DFT results

hydroxylated α-cristobalite SiO2(101) (single silanols, 4.9 OH/nm²), C atom (in a molecule with no bond to the surface; bonded to O and 2 C; one of 4 alike) of intact adsorbed Pd(acac)2, coverage 0.61 per nm² / r²SCAN on r²SCAN+rVV10 geometries / ground-state Bader charge of C: 0.67 e / Bader atomic charge q(C) in the core-hole final state, hole charge counted: -0.37 e / Bader electrons gained by the adsorbate upon core-hole creation (overestimates the charge transfer): 0.08